Within vdW-DF-C09, K2CdTiO4 in I-4 (remark: doubtful: the differences between the cells may be largely numerical noise or rounding) is found to have an electron effective mass of 0.69 m_e.

carbon ditelluride in P42/mnm (at 2 GPa) was studied in LDA, where its volume equals 26.8 Å³/atom.

Within PET-MAD-S 1.6 (machine-learned potential), SrBi2S4 in Cmcm is found to have a volume of 26.4 Å³/atom.

HfTiS2Se2 in Cm was studied in r2SCAN+rVV10 (remark: doubtful: the gap is so narrow that the bands may be inverted), where its electron effective mass equals 0.49 m_e.

Within PBEsol, NbRu2Al6 in Fmmm is found to have a lattice constant a of 4.518 Å, a lattice constant b of 8.578 Å, a lattice constant c of 13.59 Å, a density of 5.763 g/cm³ and a mean distance to the nearest neighbour of 2.602 Å.

Within PBEsol+SOC, MnRu2PtNi4 in P4/mmm (on the lattice of MnCo2PtNi4) is found to have a density of states within about 0.2 eV of the Fermi level of 1.355 states/eV per atom, a largest spin moment on one atom of 2.145 μB and a largest orbital moment on one atom, in size of 0.034 μB.

HfZr2Ni4Ge4 in Immm was studied in PBEsol, where its formation energy equals -0.77 eV/atom.

Within SevenNet-0 (machine-learned potential), YCu2O4 in I41/a is found to have a formation energy of -1.70 eV/atom.